First-principles data

Formula, Symmetry, System, Theory, Remark, Calculated band gap [eV]
RuPt2Ni2Al5, "P4mm, #99", "(110) surface, 8.5 Å film", HSEsol+SOC, -, 0.0
PtNi4Cu4, "I4/mmm, #139", "(100) surface, 3.8 Å film", DFT-HSE06, -, 0.0
Sc3Rh2In3, "P-62m, #189", "(10-10) surface, 12.8 Å film", DFT-r2SCAN, -, 0.0
Y3Sc2InN6, "Cmmm, #65", "(010) surface, 7.1 Å film", DFT-r2SCAN, -, 1.6
MnSn, "P6/mmm, #191", "(10-11) surface, 7.4 Å film", DFT-HSE06, -, 0.0
Hf2WTiO8, Imm2, "(100) surface, 10.0 Å film", DFT-HSE06, doubtful, 1.0
CoPTe, "P213, #198", "(001) surface, 8.6 Å film", mTASK, -, 0.4
Na2Fe2OSe2, I4/mmm, "(100) surface, 6.0 Å film", PBEsol+DMFT, -, 0.0
Ca3Hf2TaN6, "C2/m, #12", "(100) surface, 6.9 Å film", DFT-HSE06, -, 0.0
Y5RhPd4, "P4/mmm, #123", "(101) surface, 6.8 Å film", DFT-r2SCAN, -, 0.0
In3Se2, "Fdd2, #43", "(100) surface, 9.1 Å film", HSEsol, -, 0.0
In4GaAs3Sb2, "R3m, #160", "(11-20) surface, 8.7 Å film", DFT-HSE06, -, 1.3